According to r2SCAN+U, TlMn(SO4)2 [P-1] has a ΔEf of -1.6 eV/atom. According to DFT (r2SCAN), Sr₂PtO₃ [Immm] has a ΔEf of -2.3 eV/atom. At the r2SCAN+rVV10 level, C₉H₁₂N₂O₃S [P1̄] shows a ΔEf of -0.3 eV/atom. According to r2SCAN+rVV10, Rb₃U₂NpTe₆ [C2/m] has a ΔEf of -1.3 eV/atom. At the r2SCAN+U level, Mn₂TeO₆ [Pbcm] shows a ΔEf of -1.7 eV/atom. According to DFT (r2SCAN), InAl₂CrS₆ [C2/c] has a ΔEf of -1.0 eV/atom. At the DFT (r2SCAN) level, BaIrZn₂Ge [P4/mmm] shows a ΔEf of -0.4 eV/atom. According to DFT (r2SCAN), Au3AlSn2 [Pm] has a ΔEf of -0.1 eV/atom. According to DFT (r2SCAN), Tl2YbP4O12 [I-4] has a ΔEf of -2.3 eV/atom. According to DFT (r2SCAN), KBC₃F₅ [P2₁/c] has a ΔEf of -1.9 eV/atom. According to r2SCAN+rVV10, C10H14BrN3O2 [Cc] has a ΔEf of -0.3 eV/atom. According to r2SCAN+rVV10, C14H13IN2O5 [Cc] has a ΔEf of -0.2 eV/atom.